crystal; symmetry; theory; remark; compression modulus [GPa]
CdSnP2 (cadmium tin phosphide); Amm2; SevenNet-0 (machine-learned potential); -; 49
intermetallic Pd3In2Sn3; R-3m; HSE06; -; 82
intermetallic CrFe2Rh; I4/mmm; PBEsol; doubtful; 126
Cd2Sc3AlO8 (cadmium scandium aluminum oxide); R-3m; SevenNet-l3i5 (machine-learned potential); -; 142
Mg2Zn5S7 (magnesium zinc sulfide); R3m; PET-OMAD-S (machine-learned potential); -; 69
Cu3Au-type Cu3Pd; -; HSE12s; -; 130
Nb3Se4 (niobium selenide); P6_3/m; PET-OMat-S (machine-learned potential); -; 74
Ga2HgO2Se2; P1; SevenNet-l3i5 (machine-learned potential); -; 44
NbRu2In; Fm-3m; vdW-DF-cx; -; 229
RbKNaSb (rubidium potassium sodium antimonide); P6_3mc; SOGGA; -; 15
ZnZrF6 (zinc zirconium fluoride); R-3; CHGNet 0.3.0 (machine-learned potential); doubtful: the cell is unstable against strain in DFT; 9
Sc2YSe (scandium yttrium selenide); R3m; PET-MAD-S 1.6 (machine-learned potential); -; 58
YHf2N3; I4/mmm; PET-OMAD-S (machine-learned potential); -; 229
CoSr2O3H; Immm; SevenNet-l3i5 (machine-learned potential); -; 93
intermetallic TiMnPtZn; I-4m2; MACE-MPA-0 (machine-learned potential); doubtful; 159
ScTaPd6; Cmmm; PET-OMat-S (machine-learned potential); -; 163